First-principles data

r2SCAN meta-GGA run on TiVPd (#129) (remark: With all its spins parallel, the crystal lies 14 meV per spin above this order in r2SCAN, which is far less than in the model. So its spins don't follow the model, and none of these values can be relied on) finished: mean V spin moment together with the spin it induces in its surroundings = 0.76 Bohr magnetons
r2SCAN meta-GGA run on BaSr3Ca2 (P4/mmm) finished: minimum Sr–Ca interatomic distance = 4.02 angstrom, minimum Ba–Sr interatomic distance = 4.26 angstrom
r2SCAN meta-GGA run on ThMnPN (#129) finished: ΔE_hull = 0.0 meV/atom, cohesive energy = 5.81 eV per atom, density ρ = 7.64 g/cm3, ΔHf (incl. SOC) = -1.471 eV per atom
r2SCAN meta-GGA run on Ca3Zn4Ge4 (#71) finished: Im ε_inter at ħω = 0.5 eV = 17, Im ε_inter at ħω = 0.75 eV = 17, Im ε_inter at ħω = 1 eV = 15, Im ε_inter at ħω = 1.25 eV = 14, Im ε_inter at ħω = 1.5 eV = 16, Im ε_inter at ħω = 2 eV = 26
r2SCAN meta-GGA run on Sr2Rh3PdSb4 (#115) finished: avg. Bader charge (Sr) = 1.42 e, avg. Bader charge (Rh) = -0.80 e, avg. Bader charge (Pd) = -0.56 e, avg. Bader charge (Sb) = 0.03 e
r2SCAN+rVV10 run on RbZnScCl6 (#163) finished: effective hole mass parallel to the ab plane = 4.6 m_e
r2SCAN+rVV10 run on Sc4BiSb3 (#139) finished: Sc 3d projected DOS at the Fermi level (states/eV per Sc atom) = 0.21, Bi 6s projected DOS at the Fermi level (states/eV per Bi atom) = 0.001, Bi 6p projected DOS at the Fermi level (states/eV per Bi atom) = 0.095, Sb 5s projected DOS at the Fermi level (states/eV per Sb atom) = 0.001, Sb 5p projected DOS at the Fermi level (states/eV per Sb atom) = 0.083
r2SCAN meta-GGA run on KBS3 (#14) finished: electron effective mass along a direction 3° from [001] = 1.8 m_e, electron effective mass m* along a direction tilted 3° from the reciprocal axis a* = 4.2 m_e, me*[010] = 4.5 m_e
r2SCAN+rVV10 run on ThSe2I2 (#2) finished: EFG tensor eigenvalue Vzz for Th = 1.99 ×10²¹ V/m², electric field gradient asymmetry η at the thorium nucleus = 0.70, Th quadrupolar coupling constant CQ (absolute value) = 150 MHz, highest zero-field quadrupole resonance frequency of the Th nuclei = 41.6 MHz
r2SCAN+rVV10 shifted to the HSE06 gap run on SrZn2Cl6 (#15) finished: RI at 589 nm (vibration direction 4° from a) = 1.75, index of refraction for b-polarized light (589 nm) = 1.75, index of refraction at 589 nm almost perpendicular to the ab-plane = 1.77
r2SCAN meta-GGA run on Mg6CuZn (#139) finished: real part of the dielectric constant at a wavelength of 633 nm = -32, imaginary permittivity ε″ at 633 nm = 16
r2SCAN meta-GGA run on Na3La9O3(BO3)8 (#189) finished: slope of Eg versus pressure = 37.7 meV/GPa, calculated ∂Eg/∂(ln V) = -4.37 eV, calculated derivative of the smallest direct gap with respect to ln V = -4.37 eV, bulk modulus of elasticity = 116 GPa
r2SCAN meta-GGA run on Hf2CoB2 (Cmmm) finished: m(Hf) = -0.03 Bohr magnetons, m(Co) = 1.50 Bohr magnetons
r2SCAN meta-GGA run on Ti6InGa2 (#136) finished: EFG tensor eigenvalue Vzz for In = -20.3 ×10²¹ V/m², electric field gradient asymmetry η at the indium nucleus = 0.40, In quadrupolar coupling constant CQ (absolute value) = 379 MHz, highest zero-field quadrupole resonance frequency of the In nuclei = 62.3 MHz, EFG tensor eigenvalue Vzz for Ga = -2.72 ×10²¹ V/m², electric field gradient asymmetry η at the gallium nucleus = 0.57
r2SCAN meta-GGA run on Hf3Ru4Al (#47) finished: enthalpy of formation = -0.8 eV per atom
r2SCAN meta-GGA run on Ti12MoSn3 (#47) finished: net spin moment = 0.0 μ_B/atom
r2SCAN+rVV10 run on Ag2AsTeS4 (#1) finished: Im ε_inter at ħω = 0.5 eV = 0.82, Im ε_inter at ħω = 0.75 eV = 3.9, Im ε_inter at ħω = 1 eV = 4.5, Im ε_inter at ħω = 1.25 eV = 3.3, Im ε_inter at ħω = 1.5 eV = 2.8, Im ε_inter at ħω = 2 eV = 3.6
r2SCAN shifted to the HSE06 gap run on CrSn3(PO4)6 (#146) finished: index of refraction at 589 nm for light polarized perpendicular to the c-axis = 3.01, index of refraction for c-polarized light (589 nm) = 2.37
r2SCAN meta-GGA run on LiSr3AuO6 (#167) finished: EFG tensor eigenvalue Vzz for Li = -0.061 ×10²¹ V/m², electric field gradient asymmetry η at the lithium nucleus = 0.00, Li quadrupolar coupling constant CQ (absolute value) = 0.059 MHz, highest zero-field quadrupole resonance frequency of the Li nuclei = 0.029 MHz, EFG tensor eigenvalue Vzz for Sr = -4.69 ×10²¹ V/m², electric field gradient asymmetry η at the strontium nucleus = 0.64
r2SCAN meta-GGA run on Na2Pb3HfS6 (#12) finished: hole effective mass along [101] = 0.22 m_e, m*h,b = 0.58 m_e, hole effective mass at 2° from [10−1] = 0.59 m_e
r2SCAN+rVV10 run on C6H5Br3Se (#15) finished: electron effective mass along a direction 3° from [001] = 0.36 m_e, electron effective mass m* along a direction tilted 3° from the reciprocal axis a* = 0.54 m_e, me*[010] = 21 m_e
r2SCAN meta-GGA run on YAg3Al2 (#63) finished: V/N = 19 Å³/atom
r2SCAN+U run on NiNbO4 (#12) finished: worst-axis ρ0λ = 270 ×10⁻¹⁶ Ω m², transport spin polarization Pt = 100 %
r2SCAN meta-GGA run on YScAgAu (#99) finished: worst-axis ρ0λ = 17.9 ×10⁻¹⁶ Ω m²